DFT results

Rh3Al16 (Ccce, no. 68) / r2SCAN meta-GGA / computed band gap: 0.00 eV
Sr2ZnCoO2Se2 (P3m1, no. 156) / HSE06 hybrid DFT / computed band gap: 3.22 eV